Q: What does DFT (LDA) give for zinc blende GaN in F4̄3m?
A: The unit cell dimension a is 4.459 Å.
Experiment gives it a = 4.5 Å (zincblende, 298 K).

Task: estimate the GFN1-xTB (tight binding) result for neutral W_Mo (site 1 of 2) in trigonal W₂Mo₂S₅Se₃ in P3m1 (36 atoms per supercell) (remark: doubtful: it relaxed to a cell whose proportions differ from the given one's by over 8%).
Answer: computed HOMO-LUMO gap 0.180 eV

Task: estimate the DFT (PBE) result for a (0001)-oriented surface of hcp Cd (thickness t = 10.6 Å).
Answer: γ_surf 0.20 J m-2
In the lab, Cd (phase not stated) shows a mean surface energy of 0.675 J/m² (563 to 573 K).

Q: What does HSE06+D3(BJ)-ATM give for orthorhombic HfPtS₂Se₂ in Imm2?
A: The computed bandgap energy is 1.03 eV.